| Crystal | Space group | Method | Position of the strongest Raman peak [cm⁻¹] | % of total integrated Raman intensity in the dominant peak | Absolute Raman scattering efficiency of the strongest line [×10⁻⁹ per cm per sr] | Raman scattering efficiency integrated over the whole spectrum [×10⁻⁹ per cm per sr] | Average ion-clamped dielectric constant |
|---|---|---|---|---|---|---|---|
| Ga2TeSe2 | Cc | r2SCAN+rVV10 and r2SCAN | 139 | 54 | 4700 | 8700 | 7.40 |
| Mg3B7O13F boracite | - | DFT-r2SCAN | 204 | 12 | 3.3 | 27 | 2.57 |